DFT results

formula  space group  system  theory  result
Pd3NiZn2  P4/mmm  -  MS0  magnetic moment 0.17 μB/atom
Fe3CoSi4  R3  +3.6% biaxial strain in the (0001) plane  DFT (PBEsol)  DOS within ~0.2 eV of EF 0.707 states/eV per atom; spin polarisation near the Fermi level -30.06 %; largest atomic spin magnetic moment 0.928 μ_B; elastic strain energy 34.72 meV per atom; average in-plane normal stress (+ tensile, − compressive) 13.76 GPa
hexagonal silver hydrogen difluoride  P6_3/mmc, no. 194  -  DFT (r2SCAN)  formation energy per atom -1.40 eV atom⁻¹
trigonal SrTlO6Br  P312, no. 149  using the SrTlO6I cell parameters  DFT (r2SCAN)  K0 67 GPa
Rb4K8SbAsBi2  Imm2  at 2 GPa  DFT (r2SCAN)  computed energy gap 0.54 eV
orthorhombic K2SnAs2  Ibam, no. 72  uniaxial strain ∥ [010]: +1.6%, transverse dimensions constant  hybrid DFT (HSE06)  mean nearest-neighbour distance 2.953 Å; minimum first-shell coordination distance d_min of K 3.433 Å; longest K–X distance (X = first-shell neighbor) 4.174 Å
Ba3NiO4  R-3c  -  DFT (r2SCAN)  magnetic moment 0.25 μB/atom
tetragonal Fe4CoNi15  P4/mmm, no. 123  uniaxial strain ∥ [110]: -3%, transverse dimensions constant  DFT (PBEsol)  mean nearest-neighbour distance 2.387 Å; minimum first-shell coordination distance d_min of Ni 2.387 Å; longest Ni–X distance (X = first-shell neighbor) 2.461 Å